InGaZnO<sub>4</sub> (amorphous, low density, 5.24 g/cm³), Ga atom (neighbours O at 1.83, 1.89 and 1.90 Å; H at 1.61 Å; nearest metal Zn at 3.01 Å; 1.61 Å from the defect) at an O vacancy holding two H (charge 0; as two H on metals; the missing O was bonded to 1 In, 1 Ga and 1 Zn; nearest metals Ga at 1.7 Å, Zn at 1.8 Å, In at 2.7 Å, Zn at 2.8 Å and In at 3.5 Å)
functional: r2SCAN ΔSCF
remark: not checked against measurements; a learned potential made the glass
Ga 2p XPS binding energy shift vs. the mean over Ga atoms in the defect-free film: 0.01 eV